Ti2Ni3Ge (P6_3/mmc, no. 194) was studied in r2SCAN, where its Fermi velocity (RMS average) equals 2.31 10⁵ m/s, its plasma frequency along the a axis equals 2.51 eV, its intraband plasma frequency for b-axis polarisation equals 2.51 eV and its intraband plasma frequency for c-axis polarisation equals 4.02 eV. Within r2SCAN, m-Co4Al13 (C2/m, no. 12) is found to have a Fermi velocity (RMS average) of 2.89 10⁵ m/s, a plasma frequency along the a axis of 1.92 eV, an intraband plasma frequency for b-axis polarisation of 2.62 eV and an intraband plasma frequency for c-axis polarisation of 2.13 eV.